Calculated properties

Mn2GeSe4 [Cmmm], on the lattice of Mn2SnSe4 by TM -> net moment 0.00 μB per atom
In$_{3}$Hf$_{2}$La [P4/mmm, no. 123] by DFT-LDA (remark: doubtful: it includes the strain energy of another functional's geometry) -> energy of formation -0.23 eV per atom
YSbO$_{3}$ [R3m, no. 160] by LAK -> calculated band gap 3.96 eV
BeCuGaSe3 [Cm] by r²SCAN -> lattice constant a 12.74 Å, lattice constant b 3.842 Å, lattice constant c 5.483 Å, density 5.194 g/cm³, mean distance to the nearest neighbour 2.287 Å, β of the conventional cell 115.4 °